Computed values

compound	system	method	remark	isotropic hyperfine parameter a for ²⁷Al [MHz]	axial part b of the aluminum-27 hyperfine interaction (A∥ = A_iso + 2b) [MHz]
sapphire (alumina)	lanthanum dopant on an aluminum site, charge +1, spin 1/2, about C1 symmetry, nucleus: Al with 6 O at 1.84 to 1.98 Å, 1.88 Å from the atom with the most spin	DD-PBE0 on HSE06 geometries	the isotropic part lacks core polarization	-11.8	0.75